At the PBEsol on r²SCAN geometries level, Pd at an W site in a-W2N (averaged over sites) (remark: not checked against measurements; a learned potential made the glass; some hops end in hardly any well; sites were chosen for an easy hop of the host's atom) shows a jump barrier into an adjacent tungsten vacancy of 0.98 eV and an activation energy of the vacancy hop relative to that of W itself (difference in barriers minus vacancy binding) of -0.60 eV.
At the DD-PBE0 level, an interstitial O2 molecule in amorphous InGaZnO4 (mean over sites beside voids) (remark: a learned potential made the glass; not checked against measurements, and a related check on crystals missed) shows an E_CBM - E(2−/0) of 1.00 eV, an E_CBM - E(−/0) of 1.18 eV and an E_CBM - E(2−/−) of 0.81 eV.
According to DD-r²SCAN, In-site Li in bixbyite diindium trioxide [Ia-3, No. 206] (ground-state structure at each charge state q) (remark: not checked against measurements) has a defect relaxation volume for q = 0 of -3.0 Å³, a minimum dE_f/dε over defect orientations for biaxial tensile strain in the (001) plane, charge state 0 of -26 meV/%, a maximum dE_f/dε over defect orientations for biaxial tensile strain in the (001) plane, charge state 0 of 136 meV/%, a strain sensitivity of the defect formation energy under [110] uniaxial tensile stress, signed minimum over orientations (q = 0) of -9 meV/% and a strain derivative of the defect formation energy for uniaxial stress along [110] (tensile strain positive), charge state 0, maximum over defect orientations of 101 meV/%.
At the r²SCAN+rVV10 level, SiMe3Cl adsorbed on hydroxylated monoclinic HfO2(001), with 7.6 bridging OH per nm² (adsorbed without dissociation, 0.95/nm²) (remark: at best metastable, as a reacted form is lower in r2SCAN+rVV10) shows a surface deformation energy of 0.08 eV, an adsorbate deformation energy of 0.03 eV, an interaction term of the adsorption energy, with adsorbate and surface in their deformed geometries of -0.77 eV and a nonlocal vdW term of the adsorption energy of -0.36 eV.
According to PBEsol, the band of the Si-H stretch of SiH bonded to three Si (8 modes per cell) on Si(100)-(2×1) with the dangling bond of each dimer atom saturated by H (in-plane cell area of 1.2 nm²) has a bond length averaged over the stretching bonds of 1.506 angstrom.
At the RPBE//r²SCAN+rVV10 level, the ligand transfer F* + AlCl(CH3)2 → CH3* + AlFCl(CH3), which hands CH3 to a top Al atom (originally bonded to 5 F) on amorphous AlF3 (1.39 nm² cell) (remark: r2SCAN+rVV10 missed its lab check on barriers; a higher saddle may lie on the way; one site of one small amorphous model; the barrier may be largely the molecule's release from another site) shows a barrier height measured from the adsorbed state of 1.21 eV, a transition-state energy relative to the separated reactants of 0.16 eV, a reverse barrier from the adsorbed products of 1.02 eV and an overall barrier height with desorption, max(Ej − Ei) for state j after state i of 1.21 eV.
At the DD-RSH-CAM level, Si-site Br in FeSi-type ruthenium monosilicide [P213, No. 198] (remark: this charge state isn't settled) shows a shortest Br–Ru bond length, q = -1 of 2.37 angstrom and a Br displacement from the ideal lattice site, charge state -1 of 0.14 angstrom.
At the r²SCAN+rVV10 level, Ge substitutional at the Sn site of freestanding single-layer 1T-SnSe2 (remark: such values missed their lab check) shows an E(0/2+) - E_VBM of -0.24 eV, an E_CBM - E(0/2+) of 1.34 eV and a CTL (+2/0) w.r.t. vacuum of -6.58 eV.
According to r2SCAN, an isolated 0.66 nm thick (100) slab of cobalt monosilicide (CoSi) [P213, No. 198] (12 atomic layers, both faces Co/Si-terminated and cut 0.87 Å above the next Co/Si layer, with 5.2 O atoms/nm² adsorbed in an ordered layer on the top face, 300 K, current along the less conductive in-plane <100> axis, by projection on atomic spheres) (remark: magnetic here, unlike the bulk, perhaps spuriously) has a fraction of the ballistic conductance carried by layer 12 from the top (Co) of 16.0 %.
According to HSE06, Mo at an interstitial site in disilicon dinitride oxide (Si2ON2) [Cmc21, No. 36] (remark: a lower state may be missing; a further charge may be stable; this method missed its lab check) has a maximum stable charge state of 3 e.
At the ωB97M-V//ωB97X-D3(BJ) level, the gas-phase dissociative electron attachment e⁻ + As(NMe2) → As⁻ + NMe2 (remark: not checked against measurements; a ground state's spin is unsure) shows a thermodynamic energy threshold E_thr at 0 K of 1.40 eV.
According to scalar-relativistic r²SCAN, the Li + Al system (two neutral atoms in free space) (energetically most favorable electronic state identified) has a HOMO level at 0.25 Å separation of -6.66 eV, a HOMO level at 0.3 Å separation of -6.78 eV, a HOMO level at 0.35 Å separation of -6.40 eV, a HOMO level at 0.4 Å separation of -5.62 eV, a HOMO level at 0.45 Å separation of -5.29 eV and a HOMO level at 0.5 Å separation of -5.22 eV.